Simulation summary

CdSn₃O₄ [I4mm] / MACE-MPA-0+D3(BJ) (machine-learned potential) (remark: without LO-TO splitting) / highest zone-center phonon 475 cm⁻¹
MnC₁₈N₅H₁₆O₄ [P1̄] / rVV10 (remark: without LO-TO splitting) / highest zone-center phonon 3126 cm⁻¹
TiFe₃ [Pm3̄m] / MACE-MPA-0 (machine-learned potential) (remark: without LO-TO splitting) / highest zone-center phonon 278 cm⁻¹
PdGa₂F₅ [P4/mmm] / SevenNet-l3i5 (machine-learned potential) (remark: without LO-TO splitting) / highest zone-center phonon 515 cm⁻¹
C₁₂H₄F₄Cl₂Se₂ [P1̄] / r2SCAN+D3(BJ)-ATM (remark: without LO-TO splitting) / highest zone-center phonon 3190 cm⁻¹
LiHg₂TlSe₄ [I4̄2m] / DFT (PBEsol) (remark: without LO-TO splitting) / highest zone-center phonon 340 cm⁻¹
Si₄Ge₃Sn [Pmm2], +4.5% biaxial strain in the (010) plane, other dimensions held / DFT (PBEsol) (remark: without LO-TO splitting) / highest zone-center phonon 364 cm⁻¹
Cr₂NbVO₈ [P2/m] / MACE-MPA-0 (machine-learned potential) (remark: without LO-TO splitting) / highest zone-center phonon 759 cm⁻¹
Be3Hg3SeTe5 [P3m1] / DFT (PBEsol) (remark: without LO-TO splitting) / highest zone-center phonon 506 cm⁻¹
Zr₃Ti₃Sn₂Ga [P6̄2m] / PET-OMat-S (machine-learned potential) (remark: without LO-TO splitting) / highest zone-center phonon 288 cm⁻¹
Nb₄Zn [Fmmm] / MACE-MPA-0 (machine-learned potential) (remark: without LO-TO splitting) / highest zone-center phonon 194 cm⁻¹
MgCdSi₂As₄ [I4̄] / r2SCAN meta-GGA (remark: without LO-TO splitting) / highest zone-center phonon 390 cm⁻¹
Hf₃Si₄C₇ [R3m] / SevenNet-0 (machine-learned potential) (remark: without LO-TO splitting) / highest zone-center phonon 835 cm⁻¹
Ca₂IrBiO₆ [R3̄] / r2SCAN meta-GGA (remark: without LO-TO splitting) / highest zone-center phonon 585 cm⁻¹
VPtSe₂Te₂ [P3̄m1] / rVV10 (remark: without LO-TO splitting) / highest zone-center phonon 243 cm⁻¹
Ni₂Cu₂InBi [P6̄m2] / PET-OMat-S (machine-learned potential) (remark: without LO-TO splitting) / highest zone-center phonon 194 cm⁻¹